Simulation summary

HSE06 ΔSCF on r²SCAN geometries predicts that an As–Li defect pair (As(N)–Li(Ga)) in wurtzite GaN (charge -2, atom: Ga with 3 N at 1.96 Å and 1 As at 2.26 Å, 2.3 Å from the defect) (remark: such values missed their lab check, which had only other elements) has a Ga 2p core-level shift relative to the perfect crystal of -1.05 eV.